AcPdIn (space group Pnma) was studied in r²SCAN, where its energy of formation equals -0.8 eV per atom. Within HSE06, 1:2 ordered perovskite barium zinc tantalate is found to have an energy of formation of -2.9 eV per atom.